## KCdAsF6 (P312)
r²SCAN + SOC results
valence spin splitting: 1 meV
conduction spin splitting: 70 meV